Compound & Space group & Theory & Equilibrium volume V$_{0}$ from ML force field relaxation only (no DFT relaxation) [Å³ per atom] & MLIP formation energy (MLIP-relaxed structure, no DFT relaxation) [eV per atom] & MLIP energy above competing phases (MLIP-relaxed structure, no DFT relaxation) [meV/atom] \\
\hline
MgSb$_{2}$ & I4$_{1}$22, tetragonal & a learned potential, on a structure that the potential relaxed and DFT didn't & 30.12 & -0.237 & 38 \\
ScTi$_{2}$GeO & Cmcm, orthorhombic & a learned potential, on a structure that the potential relaxed and DFT didn't & 14.09 & -1.542 & 180 \\
Ga2SbO4F2 & P42/mnm & a learned potential, on a structure that the potential relaxed and DFT didn't & 11.24 & -1.975 & 278 \\
BiPtO$_{3}$ & P1, triclinic & a learned potential, on a structure that the potential relaxed and DFT didn't & 13.29 & -0.805 & 104 \\